Computed values

Q: What does HSE06+D3(BJ) give for a freestanding sheet of S₂V₃ (#139) (number of layers: 1) (remark: doubtful: it includes the strain energy of another functional's geometry)?
A: The energy of formation is -0.74 eV/atom.

Q: What does PET-OMat-S (machine-learned potential) give for Au₄Cu₃ (#139)?
A: The volume is 15.3 Å³/atom.